Computed values

SiO2 on Si(001), Si dangling bond (backed by three Si, a model of the Pb1 centre) with added SH near the interface, z = 0.7 Å into Si, with z = 0 at interface 2 by HSE06 hybrid DFT (remark: one site in one model; shallow levels aren't counted; a lower structure may be missing) -> defect charge stable across the Si bandgap 0.00 e